{"formula": "corundum (Al2O3)", "case": "vacancy–vacancy complex (V_O–V_O), charge -1, spin 1/2, about Ci symmetry, nucleus: Al with 3 O at 1.88 to 2.06 Å, with the most spin, mean of 2 alike", "xc": "r2SCAN on HSE06 geometries", "quadrupole coupling eQVzz/h of ²⁷Al [MHz]": -13.5, "net spin on the atom (in its Voronoi cell) [electrons]": 0.185}